Calculations on a C vacancy with added 2 H near the interface of nitrided SiO2 on the polar faces of 4H-SiC (Si-face 4H-SiC(0001)/nitrided SiO2 interface 1, 3.8 Å on the 4H-SiC side) with HISS (remark: one site in one model; shallow levels aren't counted) yield a thermodynamically stable charge state with E_F at the 4H-SiC valence band maximum of 2 e and a most stable charge state when E_F lies at the CBM of 4H-SiC of -2 e.